First-principles data

When Cl2 In1 K1 in Fm-3m, no. 225 is calculated with r2SCAN+rVV10, the mass density is 3.50 g/cc and the crystal binding energy relative to isolated atoms is 3.14 eV/atom. Experiment gives LaF3 (P-3c1) a density of 5.94 g/cm³ (given as specific gravity) and a cohesive energy of 6.13 eV per atom (heats of formation). When LaF3 (lanthanum(III) fluoride) in R-3c, no. 167 is calculated with r2SCAN+rVV10, the mass density is 5.90 g/cc, the decomposition energy ΔEd (compound minus competing phases) is 157 meV per atom and the crystal binding energy relative to isolated atoms is 6.10 eV/atom. We ran DFT (r2SCAN) on Al1 Cs1 Te2 in C2/c, no. 15 and found that its mass density is 4.09 g/cc, its decomposition energy ΔEd (compound minus competing phases) is -98 meV per atom and its crystal binding energy relative to isolated atoms is 3.22 eV/atom. When Li4 N4 Sc1 Ta1 in P2/m, no. 10 is calculated with DFT (r2SCAN), the mass density is 5.44 g/cc, the decomposition energy ΔEd (compound minus competing phases) is 56 meV per atom and the crystal binding energy relative to isolated atoms is 4.97 eV/atom. We ran DFT (r2SCAN) on Y3InN in Pm-3m and found that its mass density is 5.91 g/cc, its decomposition energy ΔEd (compound minus competing phases) is -98 meV per atom and its DOS at EF is 0.40 per eV per atom. When Al1 Ge2 Rb1 Te6 in P1, no. 1 is calculated with r2SCAN+rVV10, the mass density is 4.87 g/cc, the decomposition energy ΔEd (compound minus competing phases) is -14 meV per atom and the crystal binding energy relative to isolated atoms is 3.19 eV/atom. We ran r2SCAN+rVV10 on B1 Cd1 Li1 S3 in Cc, no. 9 and found that its mass density is 3.17 g/cc, its decomposition energy ΔEd (compound minus competing phases) is 52 meV per atom and its crystal binding energy relative to isolated atoms is 3.91 eV/atom. When NbO(PO4) (niobium oxide phosphate) in C2/m, no. 12 is calculated with DFT (r2SCAN), the mass density is 3.64 g/cc, the decomposition energy ΔEd (compound minus competing phases) is 40 meV per atom and the crystal binding energy relative to isolated atoms is 6.09 eV/atom. When LaTaO4 (lanthanum orthotantalate) in Pbcm, no. 57 is calculated with r2SCAN+rVV10, the mass density is 7.74 g/cc, the decomposition energy ΔEd (compound minus competing phases) is 21 meV per atom and the crystal binding energy relative to isolated atoms is 7.54 eV/atom. When CuGeSiP3 in Cc is calculated with r2SCAN+rVV10, the mass density is 3.89 g/cc, the decomposition energy ΔEd (compound minus competing phases) is 0 meV per atom and the crystal binding energy relative to isolated atoms is 4.15 eV/atom. Measurements on KIO3 (P1) find a density of 3.89 g/cm³ (298 K). When KIO3 in Cm is calculated with DFT (r2SCAN), the mass density is 4.00 g/cc, the decomposition energy ΔEd (compound minus competing phases) is -95 meV per atom and the crystal binding energy relative to isolated atoms is 3.12 eV/atom. We ran r2SCAN+rVV10 on F4 O1 Tl1 V1 in C2, no. 5 and found that its mass density is 5.53 g/cc and its crystal binding energy relative to isolated atoms is 4.67 eV/atom. We ran optB86b-vdW on N1 Na1 Sn1 in P63mc, no. 186 and found that its mass density is 4.92 g/cc and its decomposition energy ΔEd (compound minus competing phases) is -4 meV per atom. We ran DFT-PBEsol on Bi4 Hg3 Na2 Pb1 in P4/mmm, no. 123 and found that its mass density is 10.18 g/cc and its DOS at EF is 0.37 per eV per atom. We ran rev-vdW-DF2 on HfBe2H in P-6m2 and found that its mass density is 8.36 g/cc, its decomposition energy ΔEd (compound minus competing phases) is 63 meV per atom and its DOS at EF is 0.24 per eV per atom. When Al2 Cu1 Ni1 Si2 in R-3m, no. 166 is calculated with DFT (r2SCAN), the mass density is 4.56 g/cc, the decomposition energy ΔEd (compound minus competing phases) is 62 meV per atom, the crystal binding energy relative to isolated atoms is 4.46 eV/atom and the DOS at EF is 0.18 per eV per atom. We ran DFT (r2SCAN) on RhVO4 (rhodium orthovanadate) in Cmmm, no. 65 and found that its mass density is 6.01 g/cc, its crystal binding energy relative to isolated atoms is 5.38 eV/atom and its DOS at EF is 0.39 per eV per atom. We ran r2SCAN+rVV10 on B4 Ir3 Zr1 in P63/m, no. 176 and found that its mass density is 13.53 g/cc, its decomposition energy ΔEd (compound minus competing phases) is 1 meV per atom, its crystal binding energy relative to isolated atoms is 7.32 eV/atom and its DOS at EF is 0.32 per eV per atom. When Cl6 Cs1 In1 Te1 in F-43m, no. 216 is calculated with rev-vdW-DF2, the mass density is 3.63 g/cc and the decomposition energy ΔEd (compound minus competing phases) is 125 meV per atom. We ran DFT (r2SCAN) on CaPdCu2Be2 in Imma (no spin) and found that its mass density is 5.84 g/cc, its crystal binding energy relative to isolated atoms is 3.88 eV/atom and its DOS at EF is 0.356 per eV per atom. We ran DFT (r2SCAN) on Ag1 Bi2 K1 S4 in R-3m, no. 166 and found that its mass density is 5.83 g/cc, its decomposition energy ΔEd (compound minus competing phases) is 11 meV per atom and its crystal binding energy relative to isolated atoms is 3.12 eV/atom. We ran DFT (r2SCAN) on baddeleyite-type scandium oxide fluoride and found that its mass density is 3.87 g/cc, its decomposition energy ΔEd (compound minus competing phases) is -28 meV per atom and its crystal binding energy relative to isolated atoms is 6.66 eV/atom. When Al1 Re1 Si1 in P4/nmm, no. 129 is calculated with DFT (r2SCAN), the mass density is 9.89 g/cc, the decomposition energy ΔEd (compound minus competing phases) is -126 meV per atom and the crystal binding energy relative to isolated atoms is 5.79 eV/atom. We ran r2SCAN+rVV10 on LiSbBr4 in Pnna and found that its mass density is 3.94 g/cc and its crystal binding energy relative to isolated atoms is 2.70 eV/atom.